Simulation summary

- Pca2₁ ZrO2 with an uncompensated oxygen-vacancy concentration of 1.56% of the O sublattice, epitaxially constrained to the polar phase's +2% biaxially strained (111) plane, in its own most stable orientation, Zr32O63 cell: r2SCAN+rVV10 mean Bader charge of Zr 2.65 e, mean Bader charge of O -1.35 e